First-principles data

the reaction MoOF4* → MoOF3* + F* on Mo(110) precovered with 3.6 C2H5 per nm², 1.12 nm² cell by rev-vdW-DF2 (remark: the barrier may be too high, as the path starts above the reactants' lowest state) => length of the breaking Mo-F bond in the transition state 2.42 Å, magnitude of the TS imaginary frequency with the slab atoms held fixed 149 cm⁻¹, Bader charge on the adsorbate in the transition state (net) -2.19 e, change in forward activation energy on including zero-point energy -0.03 eV